Calculated properties

Calculations on osmium-189 Mössbauer spectra of OsK$_4$O$_4$ (space group I4/m, No. 87) with DFT (r2SCAN) yield an e²qQ for Os of 21.81 mm/s, an electric field gradient (EFG) V$_{zz}$ at osmium nuclei of 30.6 ×10²¹ V/m² and an Os quadrupolar asymmetry parameter η$_Q$ of 0.00.
With DFT (r2SCAN), we obtain for the 189Os Mössbauer spectrum of Cs2Tl3OsO6 (space group C2/m) an e²qQ for Os of 11.06 mm/s, an electric field gradient (EFG) V$_{zz}$ at osmium nuclei of 15.5 ×10²¹ V/m² and an Os quadrupolar asymmetry parameter η$_Q$ of 0.79.
Calculations on ruthenium-99 Mössbauer spectra of V$_2$RuBaO$_8$ (space group C2/m, No. 12) with DFT (r2SCAN) yield an e²qQ for Ru of 1.10 mm/s, an electric field gradient (EFG) V$_{zz}$ at ruthenium nuclei of 14.2 ×10²¹ V/m² and a Ru quadrupolar asymmetry parameter η$_Q$ of 0.23.
With DFT (r2SCAN), we obtain for osmium-189 Mössbauer spectra of Os$_4$Lu$_3$Si$_{13}$ (space group Pm-3n, No. 223) an e²qQ for Os of -2.18 mm/s, an electric field gradient (EFG) V$_{zz}$ at osmium nuclei of -3.06 ×10²¹ V/m² and an Os quadrupolar asymmetry parameter η$_Q$ of 0.00.
Calculations on the 189Os Mössbauer spectrum of HgOsBr6 (space group C2/c) with r2SCAN+rVV10 yield an e²qQ for Os of 6.25 mm/s, an electric field gradient (EFG) V$_{zz}$ at osmium nuclei of 8.77 ×10²¹ V/m² and an Os quadrupolar asymmetry parameter η$_Q$ of 0.56.
Calculations on osmium-189 Mössbauer spectra of OsTiP (space group P-62m, No. 189) with DFT (r2SCAN) yield an e²qQ for Os of 2.26 mm/s, an electric field gradient (EFG) V$_{zz}$ at osmium nuclei of 3.17 ×10²¹ V/m² and an Os quadrupolar asymmetry parameter η$_Q$ of 0.34.
With DFT (r2SCAN), we obtain for osmium-189 Mössbauer spectra of Sn$_2$PtOsNb$_2$ (space group I-42d, No. 122) an e²qQ for Os of 1.72 mm/s, an electric field gradient (EFG) V$_{zz}$ at osmium nuclei of 2.42 ×10²¹ V/m² and an Os quadrupolar asymmetry parameter η$_Q$ of 0.00.
With DFT (r2SCAN), we obtain for osmium-189 Mössbauer spectra of Os$_2$Ba$_6$ON$_6$ (space group R-3, No. 148) an e²qQ for Os of 26.93 mm/s, an electric field gradient (EFG) V$_{zz}$ at osmium nuclei of 37.8 ×10²¹ V/m² and an Os quadrupolar asymmetry parameter η$_Q$ of 0.09.
With r2SCAN+rVV10, we obtain for the 189Os Mössbauer spectrum of Os2OBr8 (space group C2/m) an e²qQ for Os of 11.25 mm/s, an electric field gradient (EFG) V$_{zz}$ at osmium nuclei of 15.8 ×10²¹ V/m² and an Os quadrupolar asymmetry parameter η$_Q$ of 0.83.
Calculations on osmium-189 Mössbauer spectra of OsLuSr$_2$O$_6$ (space group P2$_1$/c, No. 14) with DFT (r2SCAN) yield an e²qQ for Os of 0.68 mm/s, an electric field gradient (EFG) V$_{zz}$ at osmium nuclei of 0.95 ×10²¹ V/m² and an Os quadrupolar asymmetry parameter η$_Q$ of 0.77.
Calculations on osmium-189 Mössbauer spectra of OsCl$_4$F$_2$ (space group P-1, No. 2) with r2SCAN+rVV10 yield an e²qQ for Os of 3.11 mm/s, an electric field gradient (EFG) V$_{zz}$ at osmium nuclei of 4.37 ×10²¹ V/m² and an Os quadrupolar asymmetry parameter η$_Q$ of 0.35.
With DFT (r2SCAN), we obtain for osmium-189 Mössbauer spectra of OsRuLa$_2$P$_2$O$_2$ (space group P-4m2, No. 115) an e²qQ for Os of 16.06 mm/s, an electric field gradient (EFG) V$_{zz}$ at osmium nuclei of 22.6 ×10²¹ V/m² and an Os quadrupolar asymmetry parameter η$_Q$ of 0.00.
Calculations on osmium-189 Mössbauer spectra of OsTl$_3$F$_8$ (space group P6$_3$mc, No. 186) with DFT (r2SCAN) yield an e²qQ for Os of 2.65 mm/s, an electric field gradient (EFG) V$_{zz}$ at osmium nuclei of 3.72 ×10²¹ V/m² and an Os quadrupolar asymmetry parameter η$_Q$ of 0.01.
With DFT (r2SCAN), we obtain for osmium-189 Mössbauer spectra of Os$_2$AcSi$_2$ (space group I4/mmm, No. 139) an e²qQ for Os of 14.56 mm/s, an electric field gradient (EFG) V$_{zz}$ at osmium nuclei of 20.4 ×10²¹ V/m² and an Os quadrupolar asymmetry parameter η$_Q$ of 0.00.
With DFT (r2SCAN), we obtain for the 189Os Mössbauer spectrum of HfOsAs (space group P-62m) an e²qQ for Os of 1.72 mm/s, an electric field gradient (EFG) V$_{zz}$ at osmium nuclei of 2.41 ×10²¹ V/m² and an Os quadrupolar asymmetry parameter η$_Q$ of 0.76.
Calculations on osmium-189 Mössbauer spectra of OsAg$_3$I$_2$F$_6$ (space group C2/m, No. 12) with DFT (r2SCAN) yield an e²qQ for Os of 2.75 mm/s, an electric field gradient (EFG) V$_{zz}$ at osmium nuclei of 3.86 ×10²¹ V/m² and an Os quadrupolar asymmetry parameter η$_Q$ of 0.32.
With DFT (r2SCAN), we obtain for osmium-189 Mössbauer spectra of OsScFe$_2$O$_8$ (space group Cmmm, No. 65) an e²qQ for Os of -9.18 mm/s, an electric field gradient (EFG) V$_{zz}$ at osmium nuclei of -12.9 ×10²¹ V/m² and an Os quadrupolar asymmetry parameter η$_Q$ of 0.82.
With DFT (r2SCAN), we obtain for osmium-189 Mössbauer spectra of Ga$_3$OsTb (space group Pm-3m, No. 221) an e²qQ for Os of 1.83 mm/s, an electric field gradient (EFG) V$_{zz}$ at osmium nuclei of 2.56 ×10²¹ V/m² and an Os quadrupolar asymmetry parameter η$_Q$ of 0.00.
Calculations on the 189Os Mössbauer spectrum of NaYb2OsO6 (space group Pmn21) with DFT (r2SCAN) yield an e²qQ for Os of -5.33 mm/s, an electric field gradient (EFG) V$_{zz}$ at osmium nuclei of -7.49 ×10²¹ V/m² and an Os quadrupolar asymmetry parameter η$_Q$ of 0.07.
Calculations on osmium-189 Mössbauer spectra of OsAg$_3$Br$_2$F$_6$ (space group C2/m, No. 12) with DFT (r2SCAN) yield an e²qQ for Os of 3.46 mm/s, an electric field gradient (EFG) V$_{zz}$ at osmium nuclei of 4.86 ×10²¹ V/m² and an Os quadrupolar asymmetry parameter η$_Q$ of 0.86.
With DFT (r2SCAN), we obtain for osmium-189 Mössbauer spectra of OsTa$_2$B$_2$ (space group P4/mnc, No. 128) an e²qQ for Os of -4.92 mm/s, an electric field gradient (EFG) V$_{zz}$ at osmium nuclei of -6.91 ×10²¹ V/m² and an Os quadrupolar asymmetry parameter η$_Q$ of 0.00.
With DFT (r2SCAN), we obtain for osmium-189 Mössbauer spectra of OsRb$_2$CsO$_4$ (space group I-4m2, No. 119) an e²qQ for Os of 45.91 mm/s, an electric field gradient (EFG) V$_{zz}$ at osmium nuclei of 64.5 ×10²¹ V/m² and an Os quadrupolar asymmetry parameter η$_Q$ of 0.40.
Calculations on osmium-189 Mössbauer spectra of GaOsThY (space group Amm2, No. 38) with DFT (r2SCAN) yield an e²qQ for Os of -24.79 mm/s, an electric field gradient (EFG) V$_{zz}$ at osmium nuclei of -34.8 ×10²¹ V/m² and an Os quadrupolar asymmetry parameter η$_Q$ of 0.19.
Calculations on the 189Os Mössbauer spectrum of TlCrOsO6 (space group P312) with DFT (r2SCAN) yield an e²qQ for Os of -2.80 mm/s, an electric field gradient (EFG) V$_{zz}$ at osmium nuclei of -3.93 ×10²¹ V/m² and an Os quadrupolar asymmetry parameter η$_Q$ of 0.87.
With r2SCAN+rVV10, we obtain for osmium-189 Mössbauer spectra of OsTl$_2$I$_2$Br$_4$ (space group C2/m, No. 12) an e²qQ for Os of 23.04 mm/s, an electric field gradient (EFG) V$_{zz}$ at osmium nuclei of 32.3 ×10²¹ V/m² and an Os quadrupolar asymmetry parameter η$_Q$ of 0.10.
Calculations on osmium-189 Mössbauer spectra of ordered Rb$_{0.5}$Na$_{0.5}$OsO$_4$ (space group C2/m, No. 12) with DFT (r2SCAN) yield an e²qQ for Os of 19.07 mm/s, an electric field gradient (EFG) V$_{zz}$ at osmium nuclei of 26.8 ×10²¹ V/m² and an Os quadrupolar asymmetry parameter η$_Q$ of 0.11.
With DFT (r2SCAN), we obtain for osmium-189 Mössbauer spectra of Mn$_2$OsC$_6$N$_6$ (space group P-31m, No. 162) an e²qQ for Os of -6.57 mm/s, an electric field gradient (EFG) V$_{zz}$ at osmium nuclei of -9.23 ×10²¹ V/m² and an Os quadrupolar asymmetry parameter η$_Q$ of 0.00.
With r2SCAN+rVV10, we obtain for osmium-189 Mössbauer spectra of OsCs$_2$BrCl$_5$ (space group I4mm, No. 107) an e²qQ for Os of 26.70 mm/s, an electric field gradient (EFG) V$_{zz}$ at osmium nuclei of 37.5 ×10²¹ V/m² and an Os quadrupolar asymmetry parameter η$_Q$ of 0.10.
With r2SCAN+rVV10, we obtain for osmium-189 Mössbauer spectra of OsRbCl$_2$F$_6$ (space group Pmmn, No. 59) an e²qQ for Os of -1.08 mm/s, an electric field gradient (EFG) V$_{zz}$ at osmium nuclei of -1.52 ×10²¹ V/m² and an Os quadrupolar asymmetry parameter η$_Q$ of 0.94.
With DFT (r2SCAN), we obtain for osmium-189 Mössbauer spectra of OsAcNa$_2$O$_6$ (space group P2$_1$/c, No. 14) an e²qQ for Os of 7.71 mm/s, an electric field gradient (EFG) V$_{zz}$ at osmium nuclei of 10.8 ×10²¹ V/m² and an Os quadrupolar asymmetry parameter η$_Q$ of 0.67.
Calculations on osmium-189 Mössbauer spectra of OsY$_6$SrBr$_{12}$ (space group R-3, No. 148) with r2SCAN+rVV10 yield an e²qQ for Os of 16.47 mm/s, an electric field gradient (EFG) V$_{zz}$ at osmium nuclei of 23.1 ×10²¹ V/m² and an Os quadrupolar asymmetry parameter η$_Q$ of 0.00.
With DFT (r2SCAN), we obtain for osmium-189 Mössbauer spectra of Os$_2$NaCs$_3$O$_9$ (space group P6$_3$/mmc, No. 194) an e²qQ for Os of 11.57 mm/s, an electric field gradient (EFG) V$_{zz}$ at osmium nuclei of 16.2 ×10²¹ V/m² and an Os quadrupolar asymmetry parameter η$_Q$ of 0.06.